At the PBEsol+D3 level, Ga8GeO16Sn (space group P-1) shows a hole effective mass (harmonic mean over directions) of 3.042 m0.

According to r²SCAN+D3(BJ), alpha-AlLiO2 (at 12 GPa) has a hole effective mass (harmonic mean over directions) of 1.627 m0.

At the PBEsol level, GeO2 (space group C2221) (-2% biaxial strain in the (001) plane) (remark: doubtful) shows a hole effective mass (harmonic mean over directions) of 4.517 m0.

At the AM05 level, CaO6Sn2Sr (space group Fm-3m) (remark: doubtful) shows a hole effective mass (harmonic mean over directions) of 1.013 m0.

At the MS2 level, I4LiNa3 (space group P-43m) shows a hole effective mass (harmonic mean over directions) of 1.425 m0.

According to rev-vdW-DF2, alpha-Hg2MoO4 (space group C2/c) (under uniaxial strain of +0.8% in the [001] direction) has a hole effective mass (harmonic mean over directions) of 0.556 m0, a total energy per atom referenced to zero strain of 0.154 meV per atom and an axial stress under uniaxial loading (tensile positive) of 0.486 GPa.

At the PBE level, elpasolite Cl6Cs2NaY (keeping the Cs2NaLaCl6 lattice) (remark: doubtful) shows a hole effective mass (harmonic mean over directions) of 2.265 m0.

At the LDA level, V2O5 (space group Pmmn) shows a hole effective mass (harmonic mean over directions) of 1.773 m0.

At the mBJ level, CaHf2O6Pb (space group Amm2) shows a hole effective mass (harmonic mean over directions) of 0.752 m0.

According to PBE+D3, AlGaIn2Se6 (space group Cm) has a hole effective mass (harmonic mean over directions) of 0.931 m0.

According to PBEsol, Na3WN3 (space group Cc) (+1.5% biaxial strain in the (010) plane, other dimensions held) (remark: doubtful) has a hole effective mass (harmonic mean over directions) of 3.275 m0.

According to PBEsol, ScInNb2O8 (space group P2) (+3% shear strain between [001] and [010]) (remark: doubtful) has a hole effective mass (harmonic mean over directions) of 2.598 m0.

At the r2SCAN level, Ba2O6TiZr (space group P4/mmm) (+3% axial strain along [110] at fixed cross-section) (remark: doubtful) shows a hole effective mass (harmonic mean over directions) of 1.355 m0.

According to PBEsol, vacancy-ordered double perovskite Cs2TeCl6 (space group Fm-3m) (+2% biaxial strain in the (001) plane) (remark: doubtful) has a hole effective mass (harmonic mean over directions) of 2.272 m0.

According to revPBE, InN4Sc3 (space group Cmmm) (under uniaxial strain of +2% in the [001] direction) has a hole effective mass (harmonic mean over directions) of 0.420 m0.

At the GLLB-SC level, NaNbO3 (space group R3m) (remark: doubtful) shows a hole effective mass (harmonic mean over directions) of 1.799 m0.